Computed values

amorphous InGaZnO$_4$, In atom (bonded to 5 O; 3.50 Å from the defect) at interstitial H (charge -1; as a hydroxyl; nearest metals Ga at 2.4 Å, Ga at 2.6 Å, Zn at 2.9 Å, In at 2.9 Å and Zn at 3.0 Å) | LAK on r²SCAN geometries (remark: such values missed their lab check, which had only other elements; a learned potential made the glass; it may ionize in a larger cell; metals trap two of the electrons, and in HSE06 such forms are almost never as stable as charge +1; includes a lasting rearrangement of the glass) | ¹¹⁵In quadrupolar coupling constant C_Q: 75 MHz